{"formula": "In5GaSb6", "sg": "P3m1", "xc": "PET-OMAD-S (machine-learned potential)", "elastic constant C44 [GPa]": 16.79, "Poisson's ratio (Hill average)": 0.300, "Vickers hardness (empirical estimate) [GPa]": 2.912, "longitudinal speed of sound in a polycrystal [km/s]": 3.455, "transverse speed of sound in a polycrystal [km/s]": 1.846, "elastic Debye temperature [K]": 190.2}
{"formula": "BrI2", "sg": "C2", "case": "+0.5% uniaxial deformation along [100]", "xc": "evGW0@r2SCAN", "remark": "doubtful: the step to a band edge, which was taken from another method's bands, may not hold here", "theoretical band gap [eV]": 2.77}